First-principles data

Ni₇O₈ (Fm3̄m, no. 225), transition: Néel by r²SCAN disordered spins, mean field => mean-field Néel temperature from disordered spins 670 K
Fe₂CaSiO₆ (Cc, no. 9) by r²SCAN+U => largest atomic moment 3.88 μB, magnetisation 0.00 T, lead of parallel spins over the best other order -207.5 meV per magnetic atom
Mn₄Li₃CsSb₄ (I4mm, no. 107) by r²SCAN+rVV10 => largest atomic moment 4.19 μB, magnetisation 0.00 T, lead of parallel spins over the best other order -288.5 meV per magnetic atom
ReNiCs₂O₆ (P1̄, no. 2) by r²SCAN+U => volume 21.0 Å³/atom
Ni₃Mg₂P (R3̄m, no. 166) by r2SCAN => density 5.61 g/cm³, energy above competing phases -44 meV/atom, cohesive energy 3.94 eV/atom, states at Fermi level 0.53 per eV per atom
L12 Mn₃Sb (Pm3̄m, no. 221) by r2SCAN => density 7.31 g/cm³, energy above competing phases 57 meV/atom, cohesive energy 3.13 eV/atom, states at Fermi level 0.75 per eV per atom
K2TaO3(OH) (Cm) by r2SCAN => net magnetic moment 0.00 μB/atom
rubidium tetrachloroferrate(III) (R3, no. 146) by r²SCAN+U+rVV10 => net magnetic moment 0.00 μB/atom